DFT results

r2SCAN gives Zr8C3N2 (C2/m) a formation energy of -1.17 eV/atom.
HSEsol+SOC predicts that a (001) thin film of RbNaMgO2 (about 9 Å thick (on the ordered crystal's own axes)) has a computed smallest direct gap of 2.920 eV.
PET-OMAD-S (machine-learned potential) gives Hf3Sc3Ru4Ga2 (I4/mmm) a volume of 16.8 Å³/atom.
M08-HX gives a Cd_Al center (site 1 of 2) in ordered Sc0.25In0.25Al0.5N (Pmm2) (1 in 8) (remark: doubtful: the k-mesh, or the interpolation on it, may be too coarse) a computed widest gap near the Fermi level of 3.223 eV, a net spin moment of the cell of 0.250 μB and a largest spin moment on one atom of 0.027 μB.
PET-MAD-S 1.6 (machine-learned potential) gives Nb2PtAl3 (P63/mmc) a volume of 15.5 Å³/atom.
LDA gives Sn substituting for P in RbPS3 (Immm) (1 in 8) (remark: doubtful) a net spin moment of the cell of 0.242 μB and a largest spin moment on one atom of 0.044 μB.
HSE06 gives Ba2CaUO6 (P21/c) a computed widest gap near the Fermi level of 4.137 eV and a computed gap between filled and empty levels of 4.137 eV.
r2SCAN predicts that a Pt_Cu center in TiCu2Al (Fm-3m) (1 in 16) (remark: doubtful) has a substitution energy of -1.75 eV.